DFT results

At the r²SCAN+rVV10 level, the reaction Mo(PhEt)(PhEt·H)* + H2 → MoH(PhEt)* + PhEt·H2 on methylated amorphous SiO2 (a model of SiOCH), with 2.8 Si-CH3 and 1.4 OH per nm², carrying the product of O-H* + Mo(PhEt)2 → O-Mo(PhEt)(PhEt·H)* (1.45 nm² surface unit cell) (remark: not checked against measurements; a lower path may exist; one patch of a glass that a learned potential made; the precursor's own reaction is doubtful; the slab may have a lower form) shows an activation barrier (from the adsorbed state) of 0.89 eV and a transition-state energy (relative to the separated reactants) of 0.82 eV. At the HSE06-D3(BJ)//r²SCAN+rVV10 level, HfCl4 adsorbed on a full inhibitor layer of benzoic acid (bound by PhCOOH + OH* → C7H5O2* + H2O; 5.0 per nm²) on a-HfO2 with a surface OH coverage of 6.7 per nm² (1.19 nm² surface unit cell) (remark: not checked against measurements; one patch of a glass that a learned potential made) shows a molecular adsorption energy (negative if bound) of -0.54 eV. At the r²SCAN+rVV10 level, trihydrido(trimethylamine)aluminium adsorbed on a full inhibitor layer of aniline (bound by aniline → C6H6N* + ½ H2; 4.5 per nm²) on bare TiN(100) slab (1.78 nm² surface unit cell) (remark: not checked against measurements; its electronic state is in doubt) shows a molecular adsorption energy (negative if bound) of -0.34 eV. According to optB88-vdW//r²SCAN+rVV10, the reaction [C4H9S]* + Hf(MeCp)2Me2 → Me* + [C4H9S]Hf(MeCp)2Me (Hf(MeCp)2Me2 = dimethylbis(methylcyclopentadienyl)hafnium) at a full inhibitor layer of butanethiol (bound by BuSH → C4H9S* + ½ H2; 5.7 per nm²), less one molecule per cell, on Ru(0001) (clean surface) (1.57 nm² surface unit cell) (remark: not checked against measurements; from a constrained structure, not a true saddle) has a transition-state energy (relative to the separated reactants) of 3.82 eV and an activation barrier (from the adsorbed state) of 4.77 eV. According to transition-state theory on r²SCAN+rVV10, the reaction [C2H5S]* + Hf(NMe2)4 → NMe2* + [C2H5S]Hf(NMe2)3 (Hf(NMe2)4 = tetrakis(dimethylamido)hafnium) at a full inhibitor layer of diethyl disulfide (bound by Et2S2 → 2 C2H5S*; 2.7 per nm²), less one molecule per cell, on W(110) (clean surface) (1.48 nm² supercell, gas pressure 10 Pa) (remark: not checked against measurements; an unconfirmed saddle; with estimated vibrations) has a log10 of the prefactor of the reaction from the adsorbed state in s⁻¹ (250 °C) of 8.5 and a log10 of the rate constant of the reaction from the adsorbed state in s⁻¹ (250 °C) of 3.2. According to optB88-vdW//r²SCAN+rVV10, the reaction RuH(dmpd)* + H2 → RuH2* + Hdmpd on Si(100)-(2×1), with one H on each dimer atom, carrying the product of Si-H* + Ru(dmpd)2 → Si-Ru(dmpd)* + Hdmpd (with further changes of bonds) (1.18 nm² surface unit cell) (remark: not checked against measurements; other bonds change too; the precursor's own reaction is doubtful) has a reaction energy (from the separated reactants to the adsorbed products) of -0.03 eV, a reaction energy (from the separated reactants to the separated products) of 1.75 eV and a desorption energy of the gaseous product of 1.79 eV. According to transition-state theory on rev-vdW-DF2//r²SCAN+rVV10, the reaction Ru(tmm)(CO)3 → Ru(tmm)(CO)3* (between the inhibitors; Ru(tmm)(CO)3 = tricarbonyl(trimethylenemethane)ruthenium) at a full inhibitor layer of ethanol (bound by EtOH → C2H5O* + ½ H2; 5.9 per nm²), less one molecule per cell, on bare Mo(110) (1.54 nm² cell, gas at 10 Pa) (remark: not checked against measurements; a lower path may exist; from a constrained structure, not a true saddle; the inhibitors move aside, over an unknown barrier; the reference layer relaxed to a lower form; the top may be a constrained point on the way into the layer; with estimated vibrations) has a log10 of the net rate per site in s⁻¹, ignoring competing reactions (150 °C) of -14.1 and a log10 of the net rate per site in s⁻¹, ignoring competing reactions (250 °C) of -11.9. According to transition-state theory on r²SCAN+rVV10, the reaction [C5H7O2]* + HfCp(OMe)3 → OMe* + [C5H7O2]Hf(C5H5)(OMe)2* (HfCp(OMe)3 = (cyclopentadienyl)trimethoxohafnium) at a full inhibitor layer of acetylacetone (enol) (bound by Hacac → C5H7O2* + ½ H2; 2.7 per nm²) on Cu(111) (clean surface) (1.48 nm² supercell, gas pressure 10 Pa) (remark: not checked against measurements; a higher saddle may lie on the way; a product has no bond to the surface, and might desorb; an unconfirmed saddle; the product can fall back, so it assumes a further step that takes 1 s; with estimated vibrations) has a log10 of the net rate per site in s⁻¹, ignoring competing reactions (150 °C) of -7.8, a log10 of the net rate per site in s⁻¹, ignoring competing reactions (250 °C) of -8.2 and a log10 of the net rate per site in s⁻¹, ignoring competing reactions (350 °C) of -9.5. According to transition-state theory on optB88-vdW//r²SCAN+rVV10, the reaction C4H10O3P* + H2O → BuPO3H2 + OH* at a full inhibitor layer of butylphosphonic acid (bound by BuPO3H2 + OH* → PC4H10O3* + H2O; 5.4 per nm²) on a-Al2O3 with a surface OH coverage of 7.2 per nm² (1.11 nm² supercell, gas pressure 10 Pa) (remark: r2SCAN+rVV10 missed its lab check on layers' densities and losses; an upper limit; one patch of a glass that a learned potential made; the reference surface relaxed to a lower form; the slab has a lower form) has a Arrhenius activation energy of the reaction from the adsorbed state (250 °C) of 0.84 eV, a log10 of the rate constant of the reaction from the adsorbed state in s⁻¹ (250 °C) of 3.2 and a log10 of the reaction probability per collision (250 °C) of -11.1.